Simulation summary

r²SCAN+rVV10 run on Ge3AsP2 in C2/m finished: shear modulus = 26 GPa, Young's modulus = 62 GPa
DFT-r2SCAN run on (30-31) Mn3Sn2Ge surface in P6/mmm finished: work function = 4.39 eV
DFT-r2SCAN run on Ba2UN3 in Cmme, (001) surface finished: ionization potential = 2.44 eV
DD-RSH-CAM with spin-orbit coupling run on MgCdZn2Se4 in I-42m finished: computed band gap = 2.95 eV
DFT-r2SCAN run on Bi4Ir6O19 in I23 finished: bulk modulus = 116 GPa
DFT-r2SCAN run on (101) CaGa2GeN4 surface in I-42m finished: surface energy = 1.66 J/m²
r²SCAN+rVV10 run on Mg3HgTe4 in P-43m finished: bulk modulus = 40 GPa
r²SCAN, harmonic run on Sc3SeS2 in P-3m1 finished: lowest optical phonon at Γ (negative if imaginary) by r2SCAN = 139 cm⁻¹, highest phonon at Γ without the LO shift by r2SCAN = 319 cm⁻¹, lowest phonon among the waves that double the cell (negative if imaginary) by r2SCAN = 69 cm⁻¹, most imaginary phonon (negative, or 0 if there is none) by r2SCAN = 0 cm⁻¹, top of the phonon spectrum by r2SCAN = 326 cm⁻¹, mean phonon frequency by r2SCAN = 200 cm⁻¹
Boltzmann equation in r²SCAN, with Ca's mass set to 114.3 run on sodalite-type Ca4Al6O13, temperature: 300, mass of: Ca, mass: 114.3 finished: mean width of the phonons, as a share of their frequency, at 300 K by the Boltzmann equation in r2SCAN, with one element's mass changed = 1.46 %, share of the heat-carrying phonons' scattering that is by four-phonon collisions at 300 K by the Boltzmann equation in r2SCAN, with one element's mass changed = 7.7 %
Slack's formula on r²SCAN's elastic constants run on InAlO3 in P63/mmc finished: lattice thermal conductivity at 300 K by Slack's formula = 14.57 W/(m K)
DFT-r2SCAN run on (331) fcc Zr surface finished: surface energy = 1.73 J/m² [expt.: Zr (α (hcp), P63/mmc): mean surface energy = 1.9 J/m²]
r²SCAN+rVV10 run on zinc-blende ZnSe in F-43m finished: density = 5.34 g/cm³, energy above competing phases = -494 meV/atom, cohesive energy = 3.02 eV/atom [expt.: density = 5.27 g/cm³ (zincblende), cohesive energy = 2.58 eV per atom (heats of formation)]
DFT-r2SCAN run on AgCuHgSnTe4 in I-4, (102) surface finished: surface energy = 0.31 J/m²
r²SCAN+rVV10 run on PrSmS3 in Pnma finished: bulk modulus = 84 GPa
r²SCAN+rVV10 run on Ag2HgSiSe3S in Pmn21 finished: density = 6.04 g/cm³, energy above competing phases = 31 meV/atom, cohesive energy = 3.22 eV/atom
r²SCAN+rVV10 run on Zn3In2Te6 in C2 finished: shear modulus = 20 GPa, Young's modulus = 51 GPa
DFT-r2SCAN run on Fe8Ir in R-3 finished: largest atomic moment = 2.86 μB, magnetisation = 2.39 T, size of the spin polarisation at Fermi level = 53 %, lead of parallel spins over the best other order = 252 meV per magnetic atom
r²SCAN+U run on LaMnInO5 in Pbam finished: volume = 13.0 Å³ per atom
DFT-r2SCAN run on SnSe2 in Fd-3m finished: bulk modulus = 37 GPa
Boltzmann equation in r²SCAN run on AgScO2 in P63/mmc finished: share of the lattice thermal conductivity that is tunnelling between modes at 300 K by the Boltzmann equation in r2SCAN = 0.78 %, ratio of the best direction's lattice thermal conductivity to the worst's at 300 K by the Boltzmann equation in r2SCAN = 1.62, lattice thermal conductivity in its worst direction at 300 K by the Boltzmann equation in r2SCAN = 20.76 W/(m K), mean width of the phonons, as a share of their frequency, at 300 K by the Boltzmann equation in r2SCAN = 2.88 %, mean lattice thermal conductivity in r2SCAN at 300 K = 25.0 W/(m K)
DFT-r2SCAN run on Y3InN2 in P63/mmc finished: formation energy = -1.47 eV per atom
DFT-HSE06 run on SrV2O6 in Pnma finished: computed least direct gap = 4.35 eV
AMSET without the carriers' screening of phonons (r²SCAN's bands fitted to HSE06's, with spin-orbit coupling) run on ZnSiAs2 in P-4m2 finished: Seebeck coefficient with 10¹⁹ electrons per cm³ at 600 K by AMSET = -253 μV/K, rate at which polar phonons scatter electrons in the pure crystal at 600 K = 16.4 per ps, share of polar phonons in the pure crystal's scattering of electrons at 600 K = 79 %
phonons alone in r²SCAN, at 300 K run on Zr3AlO in Cmcm finished: mean free path of electrons at 300 K in r2SCAN = 4.5 nm